First-principles data

[DFT-r2SCAN] Ca2ZnSi2O7 [P-421m] (remark: signs depend on the cell's orientation): electronic EO coefficient r41^el = 0.03 pm/V, electronic EO coefficient r63^el = 0.03 pm/V
[DFT-r2SCAN] K3Na2LiTeO6 [Cc] (remark: signs depend on the cell's orientation): electronic EO coefficient r53^el = -0.10 pm/V, electronic EO coefficient r11^el = -0.33 pm/V, electronic EO coefficient r31^el = -0.10 pm/V, electronic EO coefficient r51^el = 0.03 pm/V, electronic EO coefficient r42^el = -0.01 pm/V, electronic EO coefficient r21^el = 0.01 pm/V